Calculated properties

an isolated system of one neutral scandium atom and one neutral selenium atom (lowest-energy spin-unrestricted solution found) was studied in scalar-relativistic Hartree-Fock (remark: unlike r2SCAN's), where its twice the total spin projection (2S_z) at 0.9 Å equals 3 and its twice the total spin projection (2S_z) at 1.4 Å equals 1. Within ωB97X-D3(BJ), gaseous GaCl2(OtBu) (name: (tert-butoxo)dichlorogallium) is found to have a zero-point vibrational energy (ZPVE) of 3.521 eV. Within DFT-r2SCAN, an O atom (bonded to 1 Ga and 3 Zn; to 1 Ga and 2 Zn without the defect; 2.58 Å from the defect) at an O vacancy (charge +2; the missing O was bonded to 1 In, 1 Ga and 2 Zn; nearest metals Zn at 1.8 Å, In at 2.3 Å, Zn at 2.5 Å, Zn at 3.0 Å and Ga at 3.1 Å) in amorphous mixed oxide of indium, gallium and zinc in the atomic proportions 1:1:2 (remark: not checked against measurements; a learned potential made the glass; includes a lasting rearrangement of the glass; without the cell's charged background, about 0.2 eV higher per unit of positive charge; with the core hole its sign may differ) is found to have an initial-state chemical shift of the O 1s binding energy from its mean in the defect-free film of 0.38 eV and an initial-state chemical shift of the O 1s XPS binding energy from the same atom's defect-free value of 0.61 eV. the reaction cyclo[C(CHC)CH(O)CHCHCHCH]* → cyclo[C(CHC)CH(O)CHCCHCH]* + H* on Ru(10-11) was studied in r2SCAN+rVV10//rev-vdW-DF2 (remark: the same calculation in rev-vdW-DF2 missed its lab check), where its transition-state energy relative to the adsorbed reactant equals 0.68 eV. An O–H defect pair (O_{N}–H_{i}) in BN (space group F-43m) (charge-state-specific ground-state geometry) was studied in DFT-HSE06 (remark: not checked against measurements), where its P_min (q = 0), lowest principal value of the elastic dipole tensor Pij (P > 0 for expansion) equals 8.1 eV, its second-largest principal component of the elastic dipole tensor for charge state 0 (positive if the defect expands the lattice) equals 8.1 eV and its highest principal component of the elastic dipole tensor, P_max (charge state 0, positive for expansion of the host) equals 18.6 eV. Within HSE06-D3(BJ)//r2SCAN+rVV10, the etch step (*O)3SiCl + H2O(g) → (*O)3Si(OH) + HCl(g) (H2O replacing Cl) on α-cristobalite SiO2(101) slab with a surface concentration of 4.9 Cl atoms per nm² (in-plane supercell area: 1.63 nm2) (remark: not checked against measurements) is found to have an E_ads before reaction (negative = bound) of -0.21 eV, an energy change of reaction, separated reactants to products after desorption of -0.11 eV, an energy change from the separated reactants to the products as adsorbed, desorption not included of -0.38 eV and a desorption energy of the product molecule of 0.27 eV. the gas-phase reaction Zr(NHMe)(NMe2)3 → Zr(NMe2)3 + NHMe was studied in a collision-limit estimate on r2SCAN-D4//PBE0-D3(BJ) (remark: not checked against measurements), where its log10 of the upper limit to the high-pressure-limit rate constant (s⁻¹) at 200 °C equals -21.2, its log10 of the upper limit to the high-pressure-limit rate constant (s⁻¹) at 300 °C equals -14.3 and its log10 of the upper limit to the high-pressure-limit rate constant (s⁻¹) at 400 °C equals -9.4. Within r2SCAN on r2SCAN+rVV10 geometries, a Cl atom (bonded to Al and 2 Ru of the surface) of reacted HCl (split into Cl (on Al and Ru) and H (on Ru)) on clean RuAl(110) surface (surface coverage 1.00 nm⁻²) (remark: other products may be lower) is found to have a ground-state Bader charge of Cl of -0.64 e, a Q_Bader of Cl (final state, incl. core-hole charge) of -0.11 e and an adsorbate Bader electron gain in the core-hole state (overstates charge transfer) of 0.48.